Within PBEsol (partly with r²SCAN force constants) + T-matrix and Boltzmann transport, C-site Se in 4H-silicon carbide (4H, hex. C site, net charge +2, 1E+20 defects/cc, excl. free-carrier scattering, orientation avg.) (remark: the same calculation in r2SCAN missed its lab check on dopants that give free carriers; the defect's scattering is probably a little low) is found to have a lattice thermal conductivity at 300 K (with only the defect's force-constant change) of 301 W/(m K).